Calculated properties

W (Im$\bar{3}$m), ordered alloy with Sb substituting for 1 of 16 W atoms, charge-neutral W$_{15}$Sb cell with Pm-3m symmetry, uniaxial tensile loading along [100], all other stress components relaxed to zero
functional: r2SCAN
strain energy at 1% tensile strain: 1.7 meV atom⁻¹
strain energy at 2.5% tensile strain: 10.1 meV atom⁻¹
strain energy at 5% tensile strain: 37.5 meV atom⁻¹
strain energy at 7.5% tensile strain: 78.2 meV atom⁻¹
strain energy at 10% tensile strain: 128.3 meV atom⁻¹
strain energy at 12.5% tensile strain: 183.3 meV atom⁻¹

GaSb (F$\bar{4}$3m), [210] tensile deformation with full transverse and shear relaxation
functional: r2SCAN
strain energy at 15% tensile strain: 128.7 meV atom⁻¹
strain energy at 17.5% tensile strain: 166.7 meV atom⁻¹
strain energy at 20% tensile strain: 206.3 meV atom⁻¹
strain energy at 22.5% tensile strain: 246.4 meV atom⁻¹
strain energy at 25% tensile strain: 285.5 meV atom⁻¹
strain energy at 27.5% tensile strain: 322.5 meV atom⁻¹